Crystal; Space group; Case; Theory; Remark; Result; expt.
In₄PAs₂Sb; R3m, No. 160; V_{As} (q = 0) (site 2 of 2), 32-atom host supercell; GGA-PBE; -; calculated energy of the lowest unoccupied state relative to the highest occupied state 0.000 eV; -
2H-carborundum(10-10); P6₃mc, No. 186; 10.7 Å film with H-terminated surfaces; HSEsol; -; calculated direct band gap 3.961 eV; bulk SiC (cubic, F-43m): smallest direct gap = 6.0 eV (300 K)
LiSbSn₂O₆; R3, No. 146; -; GGA-PBE; -; formation enthalpy -1.53 eV per atom; -
Ta3CN2; Amm2; (010) surface, 9.0 Å film; GGA-PBEsol; -; surface energy σ 3.81 J/m^2; -
δ-titanium(III) nitride; -; -; RPBE; doubtful: it includes the strain energy of another functional's geometry; formation enthalpy -1.53 eV per atom; formation enthalpy = -1.75 eV/atom (rock-salt (B1), 293 K)
CrAu₄(110); I4/m, No. 87; 13.8 Å thick film; GGA-PBEsol; -; "density of electronic states g(E) within roughly 0.2 eV on either side of the Fermi level 0.478 states/eV per atom; spin polarization near the Fermi level 33.13 %; largest on-site spin moment 3.694 μB"; -
Mn₃Sn(0001); P6₃/mmc, No. 194; 4.3 Å thick film; r²SCAN; -; magnetization M 2.94 μ_B/atom; -
La2Bi; I4/mmm; Hf substituting for La (5-fold site), 1 in 20; GGA-PBE; -; "unit-cell parameter a 4.678 Å; length of lattice vector c 18.46 Å; average nearest-neighbor distance at the 5-coordinate dopant site 3.231 Å; volume change per atom -2.264 %"; -
α-Bi₂SeO₅; -; V_{O} (q = 0) (site 1 of 6), 32-atom host supercell; r2SCAN+D3(BJ); -; "mean outward relaxation of the nearest neighbours around the defect -0.338 Å; largest host-atom relaxation distance 0.834 Å"; -
Si2CGe; P3m1; (11-20) surface, 3.4 Å film; PBE+D3(BJ); -; IP 4.93 eV; -
ordered In₀.₇₅Ga₀.₂₅Sb; P-43m, No. 215; -; MACE-MPA-0 (machine-learned potential); -; average volume per atom 34.4 Å^3/atom; -
LuRu₃B₂; P6/mmm, No. 191; -; GGA-PBE; -; density of electronic states g(E) within roughly 0.4 eV on either side of the Fermi level 0.653 states/eV per atom; -